First-principles data

Al2ZrO5 (Cmcm); DFT-r2SCAN; electron band mass 1.45 m_e
Zr<sub>4</sub>Hf<sub>3</sub>N<sub>7</sub> (No. 12), (001) in-plane biaxial strain of +3%, no out-of-plane cell relaxation; r2SCAN+rVV10; mean density of states in a window of roughly ±0.4 eV centred on E<sub>F</sub> 0.302 states/eV per atom